Computed values

Q: What does HISS give for a (110)-oriented surface of Y2ScZn (P4mm) (4.8 Å thick film) (remark: doubtful: it includes the strain energy of another functional's geometry)?
A: The surface energy per unit area is 1.00 J/m^2.

Q: What does HSE06 give for a (11-20)-oriented surface of IrSb (P6_3/mmc) (10.0 Å thick film) (remark: doubtful: it includes the strain energy of another functional's geometry)?
A: The surface energy per unit area is 1.24 J/m^2.